Simulation summary

PBEsol on r2SCAN+rVV10 geometries gives a polar o-phase (Pca21) HfO2 (101) film with 8 layers of metal ions and vacuum on both sides (polar axis: c, biaxial strain: +1.5%, adsorbates: none) (remark: not checked against measurements; it may have no barrier to the lower form; only metastable) a vacuum level (VL) offset of the +P face with respect to the −P face of -1.48 eV.
r2SCAN on r2SCAN+rVV10 geometries gives a polar o-phase (Pca21) Hf0.5Zr0.5O2 (011) film with 8 layers of metal ions and vacuum on both sides (polar axis [001], Hf planes alternating with Zr planes, O → 2 F substitution at a coverage of 3 per 37 Å² on each surface) (remark: not checked against measurements) a vacuum level (VL) offset of the +P face with respect to the −P face of -0.36 eV.
r2SCAN on r2SCAN+rVV10 geometries gives a freestanding (0001)-oriented film of wurtzite ZnO (P63mc, 6 cation layers thick) (3 each of Cl⁻ and H⁺ adsorbed on the positive and negative surfaces, respectively, per 2×2 cell of 36 Å²) (remark: not checked against measurements; unsure, as the film's gap is nearly or fully closed in r2SCAN+rVV10; sensitive to the arrangement of H) a vacuum level (VL) offset of the +P face with respect to the −P face of 5.99 eV.
LDA on r2SCAN+rVV10 geometries gives a free-standing (111) film of 2 cation layers cut from polar orthorhombic (Pca21) ZrO2 (polar axis c, with 4 × (O replaced by 2 F) on each face per 46 Å² cell, faces named by its polarization as cut) (remark: not checked against measurements; the film left that phase as it relaxed, and what it became depends on the search; the phase may yet survive in DFT) a vacuum level (VL) offset of the +P face with respect to the −P face of -0.11 eV.